First-principles data

Within r2SCAN, Y2Pt3ZnSi4 in P-4m2 is found to have a plasma frequency of 4.93 eV, a rms Fermi velocity of 7.66 ×10⁵ m/s, a resistivity times mean free path of 16.1 ×10⁻¹⁶ Ω m², a lowest plasma frequency of 2.97 eV, a highest plasma frequency of 5.66 eV and a resistivity times mean free path along best axis of 12.4 ×10⁻¹⁶ Ω m².
Within r2SCAN+rVV10 shifted to the HSE06 gap, monoclinic C9H13NOS2 in P21/m, no. 11 is found to have an onset of direct absorption at 1 per μm of 3.85 eV, a computed onset above band gap of 0.08 eV, an onset of direct absorption at 10 per μm of 3.91 eV, a direct absorption at 589 nm of 0.00 per μm and an efficiency of an ideal solar cell 0.5 μm thick by direct absorption of 0.2 %.
Within r2SCAN, NaLaGa4S8 in Fddd is found to have an electron mass (along c) of 0.60 m_e, an electron mass (along a) of 0.65 m_e and an electron mass (along b) of 1.3 m_e.
monoclinic Ba5Bi2P in C2/c, no. 15 was studied in r2SCAN+rVV10, where its mean Bader basin volume (Ba) equals 35.8 Å³, its mean Bader basin volume (Bi) equals 63.3 Å³ and its mean Bader basin volume (P) equals 43.9 Å³.